Calculated properties

Formula & Case & Method & Remark & Result \\
\hline
Ru-doped stepped Rh(211) (one dopant atom on the Rh site 0.7 Å below the surface) & - & BEEF-vdW on rescaled rev-vdW-DF2 geometries & the same calculation in rev-vdW-DF2 missed its lab check on pure metals & formation energy of substitutional Ru on the Rh site (referenced to the elemental solids) 0.26 eV; seg. energy (ref. like site at depth 4.5 Å, negative favors this site) 0.21 eV \\
O in place of one Ru atom in the top plane of the Ru(10-10) surface & O relaxes off the site & BEEF-vdW on rescaled rev-vdW-DF2 geometries & the same calculation in rev-vdW-DF2 missed its lab check on pure metals; metastable, as the impurity lies lower away from the site & energy to replace one ruthenium atom with oxygen, using gaseous H$_{2}$O minus H$_{2}$ as the source and solid ruthenium as the sink 0.77 eV; seg. energy (ref. like site at depth 4.6 Å, negative favors this site) -3.03 eV \\
Cu in place of one Si atom 0.6 Å below the Si-terminated hexagonal MoSi2(10-11) surface & - & BEEF-vdW on rescaled rev-vdW-DF2 geometries & the same calculation in rev-vdW-DF2 missed its lab check on pure metals & formation energy of substitutional Cu on the Si site (referenced to the elemental solids) 0.81 eV; seg. energy (ref. like site at depth 4.5 Å, negative favors this site) -0.37 eV \\
C in place of one Si atom 0.5 Å below the Si/Ti-terminated C54-TiSi2(131) surface & axes a < b < c & BEEF-vdW on rescaled rev-vdW-DF2 geometries & the same calculation in rev-vdW-DF2 missed its lab check on pure metals; a host atom moved far off its site & ΔE$_{f}$(C_Si) vs. CH$_{4}$(g) − 2 H$_{2}$(g) and solid Si 2.81 eV; seg. energy (ref. like site at depth 4.6 Å, negative favors this site) -1.41 eV \\
single copper solute atom on a substitutional site 1.4 Å below the (100) surface of molybdenum & - & r2SCAN+rVV10 on rescaled rev-vdW-DF2 geometries & the same calculation in rev-vdW-DF2 missed its lab check on pure metals & formation energy of substitutional Cu on the Mo site (referenced to the elemental solids) 1.40 eV; seg. energy (ref. like site at depth 4.6 Å, negative favors this site) 0.00 eV \\
Ni/Si-terminated NiSi(111) with one Ni atom 0.5 Å below the surface replaced by Ti & lattice parameters b < a < c, Ti moves off the lattice site on relaxation & RPBE on rescaled rev-vdW-DF2 geometries & the same calculation in rev-vdW-DF2 missed its lab check on pure metals; a host atom moved far off its site; metastable, as a structure with a displaced host atom lies lower & substitution energy ΔE$_{sub}$ (Ti source: solid Ti, Ni sink: bulk ferromagnetic Ni) 0.26 eV; seg. energy (ref. like site at depth 4.0 Å, negative favors this site) -0.83 eV \\